DFT results

At the DFT-r2SCAN level, Al2Pt2PdZr3Mg (0 1 1) (Amm2, orthorhombic) (top layer ZrAl, then Pd) shows a work function of 4.30 eV. According to r2SCAN+rVV10, the (100) surface of LaSbS (P4/nmm) (ending in half a plane of LaSbS over LaSbS) has a work function of 3.86 eV. According to DFT-r2SCAN, AuCa3 (0 1 0) (Pnma, orthorhombic) (top layer Ca, then CaAu) has a work function of 2.73 eV. At the DFT-r2SCAN level, Rh6Ti2B (1 0 0) (Fm-3m, cubic) (top layer Rh4B, then Ti2Rh2) shows a work function of 5.03 eV. According to DFT-r2SCAN, AlVZr (0 1 1) (Imma, orthorhombic) (top layer V2Al, then Zr) has a work function of 4.14 eV. According to DFT-r2SCAN, RhMn (1 0 0) (Pm-3m, cubic) (top layer Rh, then Mn) has a work function of 4.24 eV. According to r2SCAN+rVV10, Nb2PS10 (0 2 1) (P2_12_12, orthorhombic) (top layer P, then S, S and 8 S) has a work function of 5.42 eV. According to DFT-r2SCAN, Mn4As3 (0 0 1) (C2/m, monoclinic) (top layer half a layer of Mn, then As, Mn, As, Mn and Mn) has a work function of 4.25 eV. At the DFT-r2SCAN level, Al3RhLa2 (10-10) (P6_3/mmc, hexagonal) (top layer 2 La, then Al) shows a work function of 2.69 eV. At the DFT-r2SCAN level, ordered Na5.5Li2.5Ba7N3 (1 0 0) (F-43m, cubic) (top layer 2 Na, then 2 Li, Ba, 4 Na and 2 Li) shows a work function of 2.61 eV. According to DFT-r2SCAN, L21 SnMnNi2 (1 1 0) (top layer SnMnNi2, then SnMnNi2) has a work function of 4.49 eV. According to DFT-r2SCAN, EuGe2-type CaSi2 (0001) (top layer half a layer of Ca, then Si) has a work function of 2.54 eV. According to DFT-r2SCAN, Ta3SiC2 (10-10) (P6_3/mmc, hexagonal) (top layer 0.5 Si (out of TaSi), then Ta (out of TaC), C (out of TaC), TaSi0.5 (out of TaSi) and TaC) has a work function of 3.88 eV. According to DFT-r2SCAN, the (100) surface of InN (F-43m) (ending in half a plane of In over N) has a work function of 4.40 eV. At the DFT-r2SCAN level, SnY3C (1 0 0) (Pm-3m, cubic) (top layer YSn, then Y2C) shows a work function of 3.02 eV. According to DFT-r2SCAN, AlPd2Ca2 (0 0 1) (C2/c, monoclinic) (top layer Al, then Ca) has a work function of 3.52 eV.